An In atom (bonded to 5 O; 3.98 Å from the defect) at an O vacancy holding one H (charge -1; as H on metal; the missing O was bonded to 2 Ga and 1 Zn; nearest metals Zn at 1.5 Å, Ga at 1.7 Å, Ga at 2.1 Å, In at 3.3 Å and In at 3.8 Å) in a-InGaZnO₄ at a low density of 5.24 g/cm³ was studied in r²SCAN (remark: not checked against measurements; a learned potential made the glass; metals trap two of the electrons, and in HSE06 such forms are almost never as stable as charge +1; without the cell's charged background, about 0.2 eV higher per unit of positive charge; with the core hole its sign may differ), where its initial-state In 1s core-level shift (CLS) from the mean In binding energy in the defect-free film equals -0.01 eV and its In 1s binding energy shift in the initial-state approximation, relative to the same atom without the defect equals 0.10 eV.